At the PBEsol level, Ca2PtAu (P21/m) shows a density of states within about 0.2 eV of the Fermi energy of 0.338 states/eV per atom.
At the r²SCAN+SOC level, the S_As defect (site 2 of 2) in In4As3Sb (Pmm2) (substituted fraction x = 1/12) (remark: doubtful) shows an energy of substitution of -0.22 eV.
According to r2SCAN, the (100) facet of TiNi4Cu3 intermetallic (I4/mmm) (9.1-Å-thick slab) has a surface energy of 2.19 J m-2.
According to PBEsol, MgAg2SiTe4 (I-42m) has a me* of 0.09 m_e.